Calculated properties

* In in place of one Ti atom 1.3 Å below the Si-terminated C49-TiSi2(021) surface, axes a < c < b, In relaxes off the site: rev-vdW-DF2 (remark: the real surface would probably be partly covered by its own adatoms) height of In above the clean surface's top atoms 0.35 Å, displacement of In from the lattice site 1.65 Å, distance from In to the nearest Si 2.71 Å, Bader charge of In 0.39 e, largest displacement of a host atom 0.45 Å